DFT results

As1 In1 Te1 Zn1 (11-20) surface (R3m, rhombohedral), 4.3 Å film
functional: HSE06 hybrid DFT
valence band maximum below the vacuum level: 5.67 eV

Cl1 H1 Ni1 O1 (010) surface (R3m, rhombohedral), 9.7 Å film
functional: DFT (PBEsol)
valence band maximum below the vacuum level: 6.02 eV